Computed values

[DFT-HSE06] YAuOS (P2221): calculated VBM–CBM gap = 2.99 eV
[DFT-HSE06] Cs₂RbSn₂F₇ (C2/m): calculated VBM–CBM gap = 4.24 eV
[DFT-r2SCAN] Pu₂MnSi₂ (C2/m): calculated VBM–CBM gap = 0.00 eV
[DFT-HSE06] SrGeSe2 (C2/c): calculated VBM–CBM gap = 1.84 eV
[DFT-HSE06] TiNbN (Pmmn): calculated VBM–CBM gap = 0.00 eV
[DFT-HSE06] LiV₆O₁₃ (C2/m): calculated VBM–CBM gap = 0.61 eV
[DFT-HSE06] KSb₄O₆I (P6/mmm): calculated VBM–CBM gap = 3.36 eV
[DFT-HSE06] Lu3BiSe2 (P-3m1): calculated VBM–CBM gap = 0.00 eV